First-principles data

Crystal  Symmetry  Case  Functional  Remark  Result  expt.
ordered AlP0.5As0.5  P-4m2, #115  -  HSE06@PBE  -  theoretical band gap 1.88 eV  -
NiF2  R-3m  at 3 GPa  rev-vdW-DF2  -  largest on-site spin moment 1.662 Bohr magnetons  NiF2 (tetragonal, P42/mnm) at ambient pressure: ordered moment = 2 μB (for Ni, 23 K)
Au  Fm-3m, #225  -  LDA  -  elastic stiffness c44 36.95 GPa; isotropic Poisson ratio (VRH) 0.439; polycrystalline longitudinal elastic wave velocity v_l 3.396 km s⁻¹; polycrystalline transverse sound velocity 1.124 km s⁻¹; Debye temperature (elastic) 149.1 K  C44 = 41.5 GPa (fcc, single crystal, 298 K, adiabatic), Poisson's ratio = 0.42 (fcc, as drawn), longitudinal speed of sound = 3240 m/s (293 K, hard drawn), transverse speed of sound = 1200 m/s (293 K, hard drawn), Debye temperature = 165 K (low-temperature value)
LaRuSi3  I4mm, #107  -  RPBE  -  density of states within about 0.2 eV of the Fermi energy 0.389 states/eV per atom  -
CuGaSeTe  I212121, #24  +1% (001) biaxial strain  PET-MAD-S 1.6 (machine-learned potential)  -  E_strained − E_unstrained 0.963 meV/atom; ⟨σ_∥⟩ (tension positive) 0.646 GPa  -
B1 AlSb  -  -  RPBE  -  density of states within about 0.2 eV of the Fermi energy 0.583 states/eV per atom; average Fermi velocity 8.625 10⁵ m/s  -
MoO8TaV  Cm, #8  -  r²SCAN  -  theoretical band gap 1.39 eV  -
ordered Hg0.25Zn0.75S  P3m1, #156  +2.25% shear deformation between [1-100] and [11-20]  r²SCAN  -  nearest-neighbor distance averaged over all atoms 2.353 Å; shortest Zn–neighbor distance in the first coordination shell 2.313 Å; distance from Zn to its farthest first-shell neighbor 2.373 Å  -
S4SnTi  -  2D slab  PBEsol  -  density of states within about 0.2 eV of the Fermi energy 0.140 states/eV per atom  -
Pb2Se3Sn4Te3  P2/m, #10  -3.6% (001) biaxial strain  PBEsol  -  lattice parameter a 7.261 Å; lattice constant b 4.209 Å; length of lattice vector c 11.15 Å; mass per unit volume 7.354 g/cm^3; nearest-neighbor distance averaged over all atoms 3.003 Å; shortest Te–neighbor distance in the first coordination shell 3.052 Å  -
GeSi3O8  P3  -1.5% biaxial strain in the (0001) plane, other dimensions held  r²SCAN  -  nearest-neighbor distance averaged over all atoms 1.616 Å; shortest O–neighbor distance in the first coordination shell 1.599 Å; distance from O to its farthest first-shell neighbor 1.732 Å  -
CoAgCu  Imm2  at 3 GPa  LDA  doubtful: the average over energy may be far from the value at the Fermi level itself, and can even change the other way  density of states within about 0.2 eV of the Fermi energy 1.370 states/eV per atom  -
Pb2S4Sn  Ama2, #40  -  MACE-MPA-0 (machine-learned potential)  -  mean atomic volume 27.7 Å³ per atom  -
GdFe4Al8  I4/mmm  -0.8% biaxial strain in the (001) plane  PBEsol  -  density of states within about 0.4 eV of the Fermi energy 0.585 states/eV per atom; spin polarisation near the Fermi level -27.06 %; largest on-site spin moment 6.905 Bohr magnetons; E_strained − E_unstrained 1.864 meV/atom; ⟨σ_∥⟩ (tension positive) -2.549 GPa  -
Ge2N2O  Cmc21, #36  -  r²SCAN  -  theoretical minimum direct band gap 3.466 eV  -
BeLa2Sb2Te  P-6m2, #187  at 6 gigapascals  r²SCAN  -  mean atomic volume 34.2 Å³ per atom  -